{"compound": "gaseous CoCp(PMe3)⁺", "system": "quartet, cation of: (cyclopentadienyl)(trimethylphosphine)cobalt", "method": "ωB97X-D3(BJ)", "Hirshfeld charge q(Co) [e]": 0.34, "Hirshfeld charge on the Cp ligand [e]": 0.15, "Hirshfeld fragment charge of PMe3 [e]": 0.51, "Hirshfeld Nα − Nβ for the Co atom": 2.59, "Hirshfeld spin population ρs(Cp)": 0.35, "Hirshfeld spin density on the trimethylphosphine ligand": 0.06}